Calculated properties

Calculations on CsI2Br in Pnma with r2SCAN+rVV10 yield a mean Bader basin volume V_Bader of Cs of 38.2 Å3, a mean Bader basin volume V_Bader of I of 45.6 Å3 and a mean Bader basin volume V_Bader of Br of 40.5 Å3.